Calculated properties

Formula & Symmetry & System & Theory & Remark & Result \\
\hline
VZnAlGa & I-4m2 & 3 + 3 superlattice & r2SCAN & - & ρ 6.236 g/cc; avg. NN distance r$_{NN}$ 2.586 Å; a-axis lattice constant 3.658 Å; unit cell dimension c 25.44 Å; mean bond length at the Ga site for 12-fold coordination 2.737 Å; mean bond length at the Al site for 12-fold coordination 2.720 Å \\
TiNiPt$_2$AlGa & Pmm2 & (1,1) superlattice & HSE06 & - & density of electronic states g(E) within roughly 0.4 eV on either side of the Fermi level 0.487 states/eV per atom \\
GaTeSiAs & - & ultrathin sheet, double layer, interlayer rotation 180°, Te at the Si top site & HSE12 & doubtful & EA 4.38 eV \\
ordered Ti$_3$Ta$_{0.5}$Nb$_{0.5}$ & Pmm2 & (1,1) superlattice & LDA & - & calculated band gap E$_g$ 0.00 eV \\